Simulation summary

r²SCAN run on triclinic W2CuErO8 (space group P-1, No. 2) finished: elastic constant (C24) = 5.5 GPa, elastic constant (C25) = 12.4 GPa, elastic constant (C26) = -40.7 GPa, elastic constant (C34) = 5.8 GPa, elastic constant (C35) = -15.3 GPa, elastic constant (C36) = -22.2 GPa
r2SCAN+rVV10 run on monoclinic C12H10MnN4O10 (space group C2/c, No. 15) finished: elastic constant (C44) = 17.2 GPa, elastic constant (C55) = 19.4 GPa, elastic constant (C66) = 16.6 GPa, elastic constant (C15) = 6.2 GPa, elastic constant (C25) = -4.4 GPa, elastic constant (C35) = 9.6 GPa